formula; symmetry; system; functional; remark; result
self-trapped holes (a peroxide at charge +2) in amorphous In-Ga-Zn oxide (In:Ga:Zn = 1:1:2); -; on atoms within a few Å of an O site at the top of the valence band, originally bonded to Zn at 1.93 Å, Zn at 1.97 Å, Zn at 1.98 Å, Zn at 2.04 Å; HISS; "a learned potential made the glass; not checked against measurements, and a related check on crystals missed; a single hole may be bound too weakly; one site in one model"; "(2+/+) level's depth below the conduction band minimum 1.64 eV; (+/0) level's depth below the conduction band minimum 2.82 eV; (2+/+) level relative to the valence band maximum 1.83 eV; (+/0) level relative to the valence band maximum 0.65 eV"
MeSO3H adsorbed on Si(100)-(2×1), with one H on each dimer atom; -; molecularly adsorbed at 0.85 per nm²; HSE06-D3//r2SCAN+rVV10; not checked against measurements; adsorption energy (negative if bound) -0.50 eV
the gas-phase ion-pair formation e⁻ + CFCl → CCl⁺ + F⁻ + e⁻; -; -; PBE0-D3(BJ)//ωB97X-D3(BJ); not checked against measurements; thermochemical onset at 0 K 10.75 eV
P_S point defect in suspended monolayer 2H-WS2; -; -; hybrid DFT (HSE06); "a lower bound, as the guest's own compounds aren't counted; not checked against measurements"; "E_f (q = 0), W-rich, μ_P from black P 0.82 eV; E_f (q = 0), S-rich, μ_P from black P 2.20 eV"
α-cristobalite SiO2(101) with an F coverage of 4.9 nm⁻²; -; ligand transfer F* + AlCl2(CH3) → Cl* + AlFCl(CH3), which hands Cl to a top Si atom (originally bonded to 3 O and 1 F), 1.63 nm² surface cell; r2SCAN+rVV10; "this method missed its lab check on barriers; a higher saddle may lie on the way"; "Ea from the adsorbed state 0.86 eV; ETS − E_separated reactants 0.19 eV; ETS − E_products(ads) 0.23 eV; overall barrier including desorption (largest rise from any state to a later one) 0.98 eV"
monoclinic P21/c ZrO2 with 3.12% cation-site Sr doping and 1.56% of O sites vacant for charge compensation; -; in-plane cell vectors of the polar phase's (111) plane scaled by +2% biaxial strain, own orientation of lowest energy, one special quasi-random Zr31SrO63 cell; DFT (r2SCAN); not checked against measurements; "mean static relative permittivity at constant strain 21.7; out-of-plane static dielectric constant (constant strain, long axis ~55° and twofold axis ~55° from the film normal, normal inside the obtuse angle) 22.8; ε∞ (mean) 4.94; smallest principal component of the clamped static dielectric tensor 18.3; intermediate principal static dielectric constant at constant strain 23.1; largest eigenvalue of the static dielectric tensor at fixed strain 23.6"
rutile magnesium fluoride; P4_2/mnm, no. 136; C at an interstitial site; r2SCAN with HSE06 band edges; "a lower state may be missing; a further charge may be stable"; highest stable charge q 4 e
oxidation of the Si-Si bond in the silicon cluster model Si(SiH3)2(OH)-SiH3 by aqueous H2O2/NH3; -; microsolvated by 3 additional waters, 1 M etchant with its components preassociated, oxidation via a stepwise route; ωB97M-V/SMD//B3LYP-D4; this method missed its lab check; "Gibbs energy of activation at 25 °C taken as the largest increase from the reactants or any preceding minimum 52.2 kJ/mol; log10 of the pseudo-first-order Eyring rate constant per bond in s⁻¹ at 25 °C and 1 mol/L preassociated etchant 3.6"
m-hafnium oxide; -; Mo substituting for Hf, spin magnetic moments of 2 and 3 μB in charge states 0 and -1, respectively; DD-r2SCAN; such barriers missed their lab check, and real ones can be far lower; "classical barrier for electron capture at charge state 0 (configuration-coordinate diagram) 0.14 eV; electron capture barrier from Marcus theory (initial charge state 0) 0.14 eV"
gaseous InH3(OMe2); -; name: (dimethyl ether)trihydridoindium; r2SCAN-D4//ωB97X-D3(BJ); not checked against measurements; "ionisation energy (vertical) 9.34 eV; adiabatic EA with the anion optimized to a complex of weakly interacting fragments 0.26 eV; VDE (anion optimizes to a loose complex of fragments) 1.46 eV"
bare tetragonal W2N(001), of the β-Mo2N type; -; "reaction SiMe3(NMe2) → C5H14NSi* + H* (by C-H scission, on the surface's metal atoms; SiMe3(NMe2) = (dimethylamino)trimethylsilane), 1.46 nm² supercell"; rev-vdW-DF2//r2SCAN+rVV10; "r2SCAN+rVV10 missed its lab check on barriers; a structure isn't fully relaxed; its electronic state is in doubt; the slab has a lower form"; "activation barrier relative to the adsorbed state 0.53 eV; energy of the transition state with respect to the separated reactants -0.89 eV"
adsorbed OH on the Co/Si-terminated (100) surface of CoSi; -; surface cell area 1.17 nm²; optB88-vdW//rev-vdW-DF2; "not checked against measurements; the surface itself rearranges; at best metastable in rev-vdW-DF2; lies above a mixture of thinner and denser layers in rev-vdW-DF2"; mean energy of formation per adsorbate from H2O(g) and H2(g) at 10.2 per nm² -0.67 eV
gas-phase reaction Mg(C5Me5)2 → Mg(C5Me5) + C5Me5; -; -; PBE0-D3(BJ); -; "Mg-C internuclear distance to the outgoing ligand in the undissociated reactant 2.298 Å; total Wiberg-Mayer bond index to the leaving ligand 0.28; atoms-in-molecules (AIM) charge on the leaving ligand in the reactant -0.85 e; non-ZPE-corrected dissociation energy to fragments in their unrelaxed geometries 337 kJ/mol"
O-deficient, N-doped monoclinic Hf0.5Zr0.5O2 (P21/c), 3.12% of anion sites holding N and 1.56% of O sites empty for charge neutrality; -; in-plane cell vectors of the polar phase's (001) plane scaled by 0% biaxial strain, own orientation of lowest energy, one special quasi-random Hf16Zr16O61N2 cell; r2SCAN+rVV10; -; "cell volume normalised by the number of cation sites 34.52 Å3; σ∥ (mean in-plane stress, tensile positive) -1.0 GPa"
amorphous Si3N4 film surface with NH2 and NH site densities of 4.3 and 4.3 nm⁻², respectively; -; "reaction N-H* + MoO2Cl2 → N-MoO2Cl* + HCl at a full inhibitor layer of acetylacetone (enol) (bound by Hacac + NH2* → C5H7O2* + NH3; 3.4 per nm²), less one molecule per cell,, 1.16 nm² supercell"; ωB97M-V//r2SCAN+rVV10; "not checked against measurements; its edge-sharing tetrahedra may be unusually reactive; one patch of a glass that a learned potential made; the slab has a lower form"; "energy of the transition state with respect to the separated reactants 0.10 eV; activation barrier relative to the adsorbed state 1.13 eV; ΔE_rxn (separated reactants → adsorbed products) -0.10 eV; energy of the separated products relative to the separated reactants 0.22 eV"
a free-standing (101) film of 8 cation layers cut from polar orthorhombic (Pca21) ZrO2; -; polar axis c, 1×2 cell, with 1 × (OH⁻ added on the positive face and H⁺ added on the negative face) per 74 Å² cell; r2SCAN+rVV10; "the same calculation in HSE06 missed its lab check; sensitive to the arrangement of H; the k-mesh can miss a band edge"; "bulk-based ionization potential (IP) of the positive polar face 6.10 eV; depth of the bulk valence band maximum below the vacuum level of the negative polar face 6.93 eV"
polar orthorhombic (Pca21) ZrO2 with La on 3.12% of the cation sites, Gd on 3.12% of the cation sites and compensating vacancies on 1.56% of the O sites; -; stress-free, one quasi-random Zr30LaGdO63 cell, uniform polarization reversal with the polar and spacer layers swapping roles; DFT (PBEsol); not checked against measurements; "polarisation switching barrier 36.4 meV per formula unit; ΔE(reversed − initial), same dopant site occupancy 17.5 meV per formula unit; ferroelectric polarization Ps along c, half of the total reversal 2P_s 47.8 μC cm⁻²"
clean Mo(110); -; "MoCl5 adsorbed on a full inhibitor layer of bis(dimethylamino)dimethylsilane (bound by SiMe2(NMe2)2 → SiC6H17N2* + ½ H2; 2.0 per nm²), 1.54 nm² supercell"; r2SCAN+rVV10; "not checked against measurements; the adsorbed precursor is ionized, so this holds only at about one per cell"; energy change on adsorption of the intact molecule (negative if bound) -2.78 eV
a-InGaZnO4 model prepared by cooling at 3 K/ps; -; "O atom (neighbours Ga at 1.92 Å (which has 5 O), Zn at 1.97 Å (3 O), In at 2.30 Å (5 O), In at 2.37 Å (6 O); 3.67 Å from the defect) at an O vacancy (charge +2; the missing O was bonded to 1 In, 1 Ga and 1 Zn; nearest metals Zn at 2.3 Å, Zn at 2.8 Å, Ga at 3.0 Å, Ga at 3.0 Å and In at 3.2 Å)"; LAK on r2SCAN geometries; "such values missed their lab check; a learned potential made the glass"; "¹⁷O quadrupolar coupling constant C_Q 2.20 MHz; electric-field-gradient (EFG) asymmetry η 0.54"
single Si adatom on the Ir/Si-terminated surface of the MnP-type IrSi(010) slab; -; unreconstructed surface; r2SCAN + transition-state theory with r2SCAN vibrations; "this method missed its lab check on pure metals' adatoms; the perfect crystal would probably distort at 0 K; this ideal face wouldn't be stable in equilibrium; the crystal distorts easily, so it may depend on the cell"; log10 of the defect diffusivity perpendicular to [100] in cm²/s at 300 °C -10.6
gas-phase dissociation HfCl3(NHMe)⁺ → HfCl3 + NHMe⁺ (rearranged); -; -; ωB97M-V//ωB97X-D3(BJ); not checked against measurements; D(0 K) 1.31 eV
La-doped antipolar orthorhombic Pbca ZrO2 with 18.8% La on the cation sites and 4.69% charge-compensating O vacancies on the O sites; -; unstressed, disorder represented by a single Zr26La6O61 quasirandom cell; r2SCAN+rVV10; -; "effective coordination of La atoms 7.1; average bond length of La 2.440 Å; effective coordination of Zr atoms 6.4; average bond length of Zr 2.143 Å; effective coordination of O atoms 3.2; average bond length of O 2.164 Å"
amorphous In-Ga-Zn oxide (In:Ga:Zn = 1:2:1); -; "O atom (bonded to 2 In and 1 Ga; 2.76 Å from the defect) at interstitial H (charge -1; as H on metal; nearest metals Zn at 1.7 Å, In at 2.0 Å, In at 2.6 Å, Zn at 3.0 Å and Ga at 3.1 Å)"; DFT (r2SCAN); "not checked against measurements; a learned potential made the glass; usually not the lowest form at this charge; without the cell's charged background, about 0.2 eV higher per unit of positive charge; with the core hole its sign may differ"; "O 1s binding energy shift without final-state effects, relative to the O average in the defect-free film -0.24 eV; initial-state ΔBE(O 1s) vs. the same atom without the defect -0.16 eV"
*Al(CH3CH(CH2)CH3)3 + *ScCl3 → *Al(CH3CH(CH2)CH3)3Cl + *ScCl2 step over the Al–Sc-terminated Al3Sc (111) facet; -; -; optB88-vdW//rev-vdW-DF2; this method puts whole depositions too far uphill; reaction energy E_rxn, non-interacting separate adsorbates 0.98 eV